Crystal  Space group  Functional  Result
Sr2NiAgAs2  P-6m2  r²SCAN  Ni atomic magnetic moment μ(Ni) 0.13 μB
tetragonal Fr₄FeSbCl₁₂  P4/mmm, No. 123  HSE06  calculated band gap E_g 1.80 eV
Na2V(CO3)(SO4)  P21/m  r2SCAN+U  E_f -1.93 eV atom⁻¹
orthorhombic La₂TiNbN₅  Cmc2₁, No. 36  r²SCAN  calculated density 6.46 g/cm^3
orthorhombic BaCuScSe₃  Cmcm, No. 63  r²SCAN  hydrostatic pressure coefficient of the energy gap -17.7 meV/GPa; calculated volume deformation potential of the band gap a_V 0.97 eV; calculated direct-gap volume deformation potential a_V 0.04 eV; K 54.8 GPa
triclinic C₁₂H₁₈NiO₄  P-1, No. 2  r2SCAN+rVV10  O 2p electron count per atom (filled states) 4.6; occupied O 2p band centre relative to the VBM -5.32 eV
TiF3  Cmmm  r2SCAN+U  mean Ti spin magnetic moment including the spin polarization it induces 1 μB
orthorhombic Zr₂Ir₅Si₃  Cmc2₁, No. 36  r²SCAN  free-carrier plasma frequency 2.06 eV; root mean square (RMS) electron velocity on the Fermi surface 2.65 ×10⁵ m/s; ρ_0 × λ 33.3 ×10⁻¹⁶ Ω m²; ω_p,min 1.40 eV; maximum plasma frequency 2.41 eV; best-axis ρλ 23.6 ×10⁻¹⁶ Ω m²
orthorhombic La₃Ni₃Ge₂  Cmcm, No. 63  r²SCAN  electric field gradient V_zz at Ge -2.22 ×10²¹ V/m²; η of the EFG at Ge 0.38; Ge quadrupolar coupling magnitude 10.5 MHz; Ge NQR frequency ν_NQR (highest line) 1.73 MHz
MgGeBr4  C2/m  r2SCAN+rVV10 shifted to the HSE06 gap  index of refraction at 589 nm approximately perpendicular to the bc-plane 2.18; b-axis refractive index at 589 nm 2.28; n at 589 nm along the indicatrix axis 9° from the crystallographic c axis 2.30
tetragonal YZr₂Ag  P4mm, No. 99  r²SCAN  average partial charge on yttrium by Bader partitioning 1.13 e; average partial charge on zirconium by Bader partitioning 0.17 e; average partial charge on silver by Bader partitioning -1.31 e
tetragonal LaMg₂In₂  I4/mmm, No. 139  r²SCAN  shear elastic modulus 34.8 GPa; modulus of elasticity 85.1 GPa; Poisson's ratio (μ) 0.22; calculated density 5.20 g/cm^3; K 51.4 GPa; universal elastic anisotropy (A_U) 0.17
tetragonal Cu₂AuGeSe₄  I-42m, No. 121  r²SCAN  absorption cross section per unit volume of a small sphere in water from 400 to 700 nm 12 μm²/μm³; absorption cross section per unit volume of a small sphere in water from 700 to 1350 nm 11 μm²/μm³
C12H13NO2  P21  r2SCAN+rVV10  average partial charge on carbon by Bader partitioning 0.23 e; average partial charge on hydrogen by Bader partitioning 0.06 e; average partial charge on oxygen by Bader partitioning -1.17 e; average partial charge on nitrogen by Bader partitioning -1.13 e
monoclinic Tl₃Ce₂MnS₆  C2/m, No. 12  r2SCAN+rVV10  Mn 3d electron count per atom (filled states) 5.3; normalized first moment of the occupied Mn 3d projected density of states about E_F -3.07 eV; S 3p electron count per atom (filled states) 4.6; normalized first moment of the occupied S 3p projected density of states about E_F -2.67 eV
triclinic C₁₁H₈BrN₃O  P-1, No. 2  r2SCAN+rVV10  electric field gradient V_zz at O -15.7 ×10²¹ V/m²; η of the EFG at O 0.13; O quadrupolar coupling magnitude 9.73 MHz; O NQR frequency ν_NQR (highest line) 2.91 MHz; electric field gradient V_zz at Br 73.5 ×10²¹ V/m²; η of the EFG at Br 0.07
monoclinic C₁₄H₉ClN₂O₂  P2₁, No. 4  r2SCAN+rVV10  E_f -0.09 eV atom⁻¹
monoclinic Sr₂EuPtO₆  P2₁/c, No. 14  r²SCAN  free-carrier plasma frequency 0.80 eV; root mean square (RMS) electron velocity on the Fermi surface 0.84 ×10⁵ m/s; ρ_0 × λ 68.7 ×10⁻¹⁶ Ω m²; ω_p,min 0.64 eV; maximum plasma frequency 0.94 eV; best-axis ρλ 50.7 ×10⁻¹⁶ Ω m²
tetragonal Ti₄Mn₃Ru  P4/mmm, No. 123  r²SCAN  Ru atomic magnetic moment μ(Ru) 0.14 μB
FeTiO3  Cc  r2SCAN+U  spacing between the uppermost valence band and the next one of like spin 1.13 eV
orthorhombic BaSr₂Ni  Cmcm, No. 63  r2SCAN+rVV10  unscreened Drude ħω_p 1.84 eV; minimum Drude plasma frequency over polarization directions 1.75 eV; lowest-energy plasmon 6.55 eV; localised surface plasmon Q factor (−ε_1/ε_2) for 633 nm light 0.47; percentage of solar radiation absorbed by an opaque slab 42 %; visible light transmittance of a 10 nm film 39 %
LaYPd4Ga2  Pmc21  r²SCAN  average partial charge on lanthanum by Bader partitioning 1.50 e; average partial charge on yttrium by Bader partitioning 1.76 e; average partial charge on palladium by Bader partitioning -0.88 e; average partial charge on gallium by Bader partitioning 0.12 e
Tl6MgI2Br6  Fm-3m  r2SCAN shifted to the HSE06 gap with spin–orbit coupling  refractive index in the long-wavelength limit 2.17; electronic contribution to the dielectric constant 4.70; index of refraction at 589 nm 2.34; absorption threshold for vertical transitions at α = 1 μm⁻¹ 2.72 eV; calculated absorption threshold measured from the band-gap energy 0.15 eV; absorption threshold for vertical transitions at α = 10 μm⁻¹ 3.21 eV
hexagonal Ce₅NiPb₃  P6₃/mcm, No. 193  r²SCAN  spontaneous magnetization 0.26 T; spin polarisation at the Fermi level 88 %
Na2CaPd2O6  C2/m  r²SCAN  d_NN(Pd–O) 2.02 Å; d_NN(Ca–O) 2.25 Å; d_NN(Na–O) 2.31 Å
orthorhombic LaY₂Zn₄Si₄  Immm, No. 71  r²SCAN  d_NN(Zn–Si) 2.33 Å; d_NN(Y–Si) 3.14 Å; d_NN(La–Zn) 3.15 Å
orthorhombic ZrMoFe  Amm2, No. 38  r²SCAN  PDOS(E_F) of zirconium 4d orbitals per eV per atom of Zr 0.69; PDOS(E_F) of molybdenum 4d orbitals per eV per atom of Mo 0.61; PDOS(E_F) of iron 3d orbitals per eV per atom of Fe 0.55
tetragonal Sc₄Ge₂N  I4/mmm, No. 139  r²SCAN  elastic tensor component C11 224 GPa; elastic tensor component C12 37.2 GPa; elastic tensor component C13 58.4 GPa; elastic tensor component C33 192 GPa; elastic tensor component C44 46.9 GPa; elastic tensor component C66 72.3 GPa
Hf3Co2Rh  Cmmm  r²SCAN  ε_2^inter(3 eV) 15; ε_2^inter(5 eV) 12
hexagonal SrPd₂Au₃  P6/mmm, No. 191  r²SCAN  volume per atom 20.1 Å3/atom
orthorhombic RaMnF₄  Cmc2₁, No. 36  r2SCAN+U  electron effective mass m* 0.48 m_e
Ni5Sn7  I4mm  r²SCAN  R at λ = 450 nm 49 %; R at λ = 550 nm 53 %; R at λ = 633 nm 55 %; R at λ = 650 nm 56 %